DFT results

ZrSi2 in Cmcm, Cu on Zr's site by PBEsol on r2SCAN geometries (remark: not checked against measurements) => dissolution energy of Cu with elemental bulk Cu and Zr as reference states 3.72 eV
TiAl intermetallic in P4/mmm, free-standing (111) nanofilm (thickness 1.16 nm), hkl in the 4-atom cell basis, number of atomic layers = 5 by PBEsol on rescaled r2SCAN geometries => maximum atomic magnetic moment 0.64 μ_B, minimum local magnetic moment (negative if antiparallel to the largest) -0.04 μ_B, signed sum of atomic magnetic moments in the 10-atom cell 1.50 μ_B
monoclinic HfO2, Ba incorporated on the Hf sublattice adjacent to W incorporated on the Hf sublattice, lowest formation energy configuration for each q by HSE (remark: the supercell may bias an open shell's anisotropy; it may have changed its form; not checked against measurements) => ΔE_form (-2% biaxial strain, (001) plane, q = -2, E_F at VBM) 664 meV
h-BN in P63/mmc, N antisite on the B site adjacent to a B monovacancy, at the measured lattice, charge 0, Cs symmetry, local vibrational mode: the only one, mainly a stretch of N-N by r²SCAN (remark: may lie within the host's longitudinal optical band) => KE(defect N)/KE(mode) 0.41, fraction of the mode's kinetic energy on one N atom 1.24 Å from the defect N atom 0.30, fraction of the mode's kinetic energy on one N atom 1.40 Å from the defect N atom 0.04, tilt of the defect N atom's oscillation direction away from the c-axis 90 degrees
otherwise uncovered Si(001)-2×1 surface, one Ge atom buried just below the reacting site, reaction SiH2Cl* → SiH2* + Cl* (decomposition of an adsorbed fragment; the group's Cl moves to a surface Si atom that is three or more bonds from its site, and its Si atom bonds to a surface Si atom that is two bonds from its site) at the two atoms of one dimer (Si-SiH2Cl and Si-Cl), A = 2.36 nm² per surface cell by RPBE//r2SCAN+rVV10 (remark: r2SCAN+rVV10 missed its lab check on barriers; a state with two lone dangling bonds may have a lower, spin-polarized form; the reference surface relaxed to a lower form) => activation energy 0.72 eV, activation energy of the reverse reaction 1.01 eV
Si-doped BAs (F-43m, 3.12% of As sites substituted, 1.1×10²¹ cm⁻³), neutral dopants arranged periodically, fixed undoped r2SCAN cell, without spin-orbit interaction by HSE06 on r2SCAN geometries (remark: this method missed its lab check) => computed ΔE_g on doping (host-like band edges) -0.083 eV
amorphous In-Ga-O with In:Ga = 1:2, O atom (bonded to 1 In and 3 Ga at 1.85 to 2.50 Å), defect-free, melt-quenched sample 3 by HSE06 on r2SCAN geometries (remark: such values missed their lab check; a learned potential made the glass; the sign means little, as η is near 1) => ¹⁷O NMR quadrupolar coupling parameter C_Q -2.77 MHz
SiO2 (amorphous, OH coverage 4.1 nm⁻²), reaction O-H* + SiMe2Cl2 → O-SiMe2Cl* + HCl (first ligand exchange), in-plane supercell area of 1.45 nm² by HSE06-D3(BJ)//r2SCAN+rVV10 with a ωB97M-V cluster correction (remark: r2SCAN+rVV10 missed its lab check on barriers; one patch of a glass that a learned potential made) => energy barrier relative to the adsorbed reactants 1.40 eV, TS energy relative to isolated reactants 0.50 eV, activation barrier for the reverse reaction, starting from the adsorbed products 1.20 eV, overall energy barrier including desorption (largest rise from any state to a subsequent one) 1.40 eV
wurtzite-structure ZnO with 25% of its cation sites occupied by Ca, (0001) layer, +1% biaxial strain, one quasi-random Zn36Ca12O48 structure, lowest polarization-inversion path found with no constraint on the path, 48 formula units by r²SCAN (remark: not checked against measurements) => transition-state energy for polarization switching, relative to the initial polar state 39.7 meV per formula unit
Zr at the Ru/TiN coincidence phase boundary, (0001) plane of Ru against the N-terminated (111) plane of TiN, A = 1.01 nm² per solute, coincidence lattice of 16:13 surface meshes, azimuthal rotation 13.9°, TiN strained by 0.3% and 0.3% by r²SCAN (remark: not checked against measurements; an idealized interface, with no sites tried inside the TiN) => segregation energy at the preferred site with respect to the substitutional position in bulk Ru (negative = exothermic) -2.77 eV
interstitial H in non-crystalline InGaZnO4, 168-atom cell, configuration 8 by HISS + transition-state theory with r2SCAN prefactors (remark: a learned potential made the glass; the activation energy is too high, to judge by measurements; corrected for the glass's own relaxation) => log10 of the defect diffusion coefficient in cm²/s for charge state +1 at 100 °C -19.9, log10 of the defect diffusion coefficient in cm²/s for charge state +1 at 200 °C -16.1, log10 of the defect diffusion coefficient in cm²/s for charge state +1 at 300 °C -13.6, log10 of the defect diffusion coefficient in cm²/s for charge state +1 at 400 °C -11.9
amorphous In-Ga-O with In:Ga = 3:1, O atom (bonded to 2 In and 2 Ga at 1.91 to 2.24 Å), defect-free, melt-quenched sample 5 by r²SCAN (remark: such values missed their lab check; a learned potential made the glass) => ¹⁷O NMR quadrupolar coupling parameter C_Q -3.17 MHz, asymmetry parameter of the nuclear quadrupole interaction 0.67
PtAl2 intermetallic in Fm-3m, Ge incorporated on the Al sublattice by r²SCAN (remark: not checked against measurements) => dissolution energy of Ge with elemental bulk Ge and Al as reference states 0.80 eV
Ru(0001)/a-SiO2/Ru(0001) (+1.1 O/nm²), Ru atom (bonded to 11 Ru at 2.64 to 2.73 Å and 1 Al at 2.77 Å; bonded to the added Al; 2.0 Å into the electrode from the electrode's outer plane) at Al on Ru's site (in the electrode's outer plane) in a stack by PBEsol ΔSCF on r2SCAN geometries (remark: atoms' shifts narrowly missed their lab check; one small model of the interface) => Ru 3d binding-energy shift from gaseous RuO4 (Fermi-level reference for the solid, vacuum-level reference for the gas) -14.73 eV, ΔBE of Ru 3d (reference: mean line inside the electrode, defect absent) -0.14 eV, initial-state contribution to the Ru 3d core-level shift relative to the mean line position inside the electrode without the defect -0.09 eV, contribution of final-state effects to the ruthenium 3d XPS shift from the mean peak position inside the electrode of the defect-free system -0.05 eV
bare CoSi2(111), ending in a Si-Co-Si trilayer, C atom (in a molecule with no bond to the surface; bonded to 2 H, C and Ga; one of 3 alike) of intact adsorbed GaEt3, coverage 0.91 per nm² by RPBE ΔSCF on r2SCAN+rVV10 geometries (remark: not checked against measurements; at best metastable, as a reacted form is lower; a charge-transfer final state, so the main line may lie higher) => core-level C 1s binding-energy shift (relative to C bonded to 2 H, C and Ga in gaseous GaEt3, after adding the adsorbate-free surface's work function) -2.05 eV
B interstitial at the Σ3(111)[1-10] symmetric tilt boundary in CaF2-type NiSi2, Γ = 1/0.88 atoms/nm² by RPBE (remark: not checked against measurements; on the faces it's nearly two separate defects) => change in ideal work of separation per segregant atom, Rice-Wang thermodynamic model, segregant at its most favourable site on either fracture surface (negative if embrittling) 1.02 eV
O3 adsorbed on H-terminated Ge(110), with one H on each top Ge atom, intact molecule, surface coverage 0.74 nm^-2 by r2SCAN+rVV10 (remark: the gap nearly closes, so it's sensitive to the cell and method; at best metastable, as a reacted form is lower in r2SCAN+rVV10) => net QTAIM charge of the adsorbate -0.29 e, vacuum energy level shift on adsorption 0.42 eV
ordered Hf0.5Zr0.5O2 in Pc, W incorporated on the Hf sublattice adjacent to an O monovacancy, polar orthorhombic phase, Hf and Zr in alternate (001) planes, charge +1, spin 1/2, on the O site with 2 Hf and 2 Zr at a mean 2.19 Å, about C1 symmetry, nucleus: Hf with 7 O at 2.04 to 2.24 Å, 3.5 Å from the atom with the most spin by DD-PBE0 on HSE06 geometries => net spin within the atom's Voronoi cell 0.003 electrons
reaction Ru(dmpd)* → Ru* + dmpd* on Ru(10-15) precovered with 13.3 O per nm², 1.35 nm² cell, dmpd: 2,4-dimethylpentadienyl by optB88-vdW//rev-vdW-DF2 (remark: the same calculation in rev-vdW-DF2 missed its lab check on clean surfaces' barriers; the surface itself rearranges; the layer rearranges into a higher form than its reference, and a lower one may exist; the search may have missed a lower arrangement of the layer; only an estimate, as no saddle converged) => activation barrier relative to the adsorbed reactant 2.99 eV
amorphous SiCN:H dielectric whose H atomic fraction is 21% (represented by Si46N32C26H28), reaction Si-C + H2 → Si-H + H-C of one molecule with one Si-C bond, r(Si–C) = 2.03 Å, one bond selected for low E_TS, attacked Si CN = 2 (N) + 2 (C), leaving C CN = 4 (Si), θ(Si–C–Si) = 112°/121°/131° to this bond by r2SCAN on r2SCAN+rVV10 geometries (remark: not checked against measurements; the glass is a bond-switching model; this glass's gap and easiest reactions may be those of defects) => pre-reactive complex energy relative to the separated reactants (free molecule and empty glass) 0.17 eV
gaseous La(C12H24N3)3 (C12H24N3 has SMILES CC(C)N=C([N-]C(C)C)N1CCCCC1), from the crystal with space group P-1, 2 formula units per primitive cell, hypothetical packing copied from the Ce analogue by rev-vdW-DF2 => μ 0.19 D, mean La-N bond length 2.531 Å
C dangling bond (backed by three C) near the SiO2/diamond(111) interface, 0.9 Å into the diamond from interface 1, Fermi level at the VBM of diamond, against H2 molecules by HISS (remark: one site in one model; not checked against measurements) => formation energy relative to the H-passivated site (q = +1) 2.13 eV, formation energy relative to the H-passivated site (q = 0) 2.27 eV, formation energy relative to the H-passivated site (q = -1) 6.03 eV
Al2O3 on (0001)-oriented Al0.25Ga0.75N, O atom (bonded to 3 Al at 1.73 to 1.94 Å; 1.9 Å from the defect's centre; 4.2 Å into the amorphous Al2O3 from the interface at the Ga face (0001) of Al0.25Ga0.75N) at an O vacancy (charge 0; 2.7 Å into the amorphous Al2O3 from the interface at the Ga face (0001) of Al0.25Ga0.75N) in a stack by r2SCAN ΔSCF on HSE06 geometries (remark: atoms' shifts narrowly missed their lab check; one small model of the interface; the glass has partly ordered; atoms move off their sites) => ΔE_B(O 1s) relative to the same atom in the defect-free system 0.75 eV
cleavage of the Si-N bond in Si(OH)3-NHSi(OH)3 (Si3N4 cluster model) by aqueous HF in the presence of HCl, explicit solvation by 3 extra waters, 1 molar etchant in preassociated form, associative channel by LC-ωPBE-D3(BJ)/SMD//B3LYP-D4 (remark: this method missed its lab check; ωB97M-V's Si-N barriers are far below those from measured etch rates) => Gibbs free energy of activation ΔG‡ at 25 °C for the greatest climb from the reactants or any previously reached minimum 18.7 kJ/mol, log10 of the Eyring rate constant per bond (s⁻¹) at 25 °C and 1 M preassociated etchant 9.5